[DFT-r2SCAN] Li8Hf3TiN8 [P-1]: density = 6.45 g/cm³, energy above competing phases = 13 meV/atom, cohesive energy = 5.05 eV/atom
[r2SCAN+rVV10] K2Sr14Ge3Te9 [P2]: magnetic moment = 0.0 μB per atom
[DFT-HSE06] NaInH4 [Cmcm]: theoretical band gap = 5.2 eV
[r2SCAN+rVV10] Li2CdCl4 [Fd-3m]: electron effective mass = 0.45 electron masses
[DFT-HSE06] Cu5SiAsS7 [P2_1]: theoretical least direct gap = 1.46 eV, theoretical band gap with spin-orbit coupling = 1.46 eV
[r2SCAN+rVV10] Sr6MgTh6F30 [R-3], (13-41) surface plane (remark: may be polar): surface energy = 0.7 J/m²
[G₀W₀@r2SCAN] Ac2GaAlO6 [Fm-3m], start: r²SCAN: least direct gap by G0W0 from r2SCAN = 6.10 eV, excess of the least direct gap over the band gap by G0W0 from r2SCAN = 0.00 eV
[DFT-r2SCAN] Ca6C32F7 [R3]: density = 2.32 g/cm³, energy above competing phases = 71 meV/atom, cohesive energy = 6.79 eV/atom, states at Fermi level = 0.19 per eV per atom
[DFT-r2SCAN] Ba2CeThO6 [P2_1/c]: shear modulus = 51 GPa, Young's modulus = 134 GPa
[DFT-r2SCAN] MnGa15As15Se [Cm]: density = 5.13 g/cm³, energy above competing phases = 163 meV/atom, cohesive energy = 3.18 eV/atom, states at Fermi level = 0.09 per eV per atom
[the study of adsorption in HSE06 (starting from r2SCAN's structures)] MgZrO3 [R-3], (0001) surface: adsorption energy of F by HSE06 = 2.03 eV
[r2SCAN+U] NiSiF6 [R-3]: shear modulus = 46 GPa, Young's modulus = 103 GPa
[DFT-r2SCAN] NdGeSbO6 [P312]: bulk modulus = 161 GPa
[HSEsol] Cs5AsS4F2 [Amm2]: theoretical least direct gap = 3.21 eV, theoretical band gap with spin-orbit coupling = 3.21 eV, density = 3.56 g/cm³, energy above competing phases = 57 meV/atom
[DFT-HSE06] Be2Al5Si2As9 [C2]: volume = 21 Å³ per atom
[r2SCAN+rVV10] CsTa4Ni20Cu4Te4 [P4/mmm]: bulk modulus = 64 GPa